DFT results

La8Fe4Ti4SiAs3N12 (P4mm); r²SCAN; modulus of elasticity in shear: 66 GPa; elastic modulus: 166 GPa
Ga₂O(CN₂)₂ (P4₂/mnm, #136); r²SCAN+rVV10; formation energy from the elements: -0.26 eV per atom
LaFe₄Ga₈ (I4/mmm, #139); r²SCAN; volumetric mass density: 7.63 g/cm^3; signed distance to the hull of all other phases (positive above): 52 meV/atom; cohesive energy: 3.72 eV per atom; DOS at the Fermi level: 0.39 per eV per atom
VCo₃Pd₂ (C2/m, #12), (010) surface plane; r²SCAN; γ_surf: 1.81 J m-2